Computed values

At the r2SCAN meta-GGA level, molybdenum phosphide (MoP) (P-6m2) (WC-type, (10-10)[-12-10] shear, other stress components relaxed) (remark: not checked against measurements) shows a γ_eng at τ_peak of 21 %.

At the RPBE level, ZrC (Fm-3m) (in shear on (111) along [11-2], other stresses relaxed) (remark: not checked against measurements; in r2SCAN an instability sets in before the peak) shows a γ_eng at τ_peak of 42 %.

According to DFT (PBEsol), Co (Fm-3m) (sheared along [1-10] on (111), cell otherwise free to relax) (remark: not checked against measurements) has a γ_eng at τ_peak of 14 %.

At the DFT (PBEsol) level, palladium silicide (Pd2Si) (P-62m) (Fe2P-type, (11-20)[0001] shear, other stress components relaxed) (remark: not checked against measurements) shows a γ_eng at τ_peak of 15.8 %.

According to RPBE, niobium nitride (NbN) (Fm-3m) (sheared along [-1-12] on (111), cell otherwise free to relax) (remark: not checked against measurements; in r2SCAN the structure is unstable, or nearly so, even before it's strained; earlier instabilities weren't tested) has a γ_eng at τ_peak of 28 %.

At the r2SCAN meta-GGA level, gallium antimonide (GaSb) (F-43m) (sheared along [1-10] on (111), cell otherwise free to relax) (remark: not checked against measurements) shows a γ_eng at τ_peak of 28 %.

According to DFT (PBEsol), cobalt silicide (CoSi) (P2_13) (B20 structure, shear strain on (001) in the [100] direction, with all other stresses relaxed) (remark: not checked against measurements) has a γ_eng at τ_peak of 18.5 %.

According to RPBE, titanium silicide (TiSi2) (Cmcm) (C49 structure, axes a < c < b, shear on (010) along [100], all other stresses relaxed) (remark: not checked against measurements; in r2SCAN an instability sets in before the peak) has a γ_eng at τ_peak of 21 %.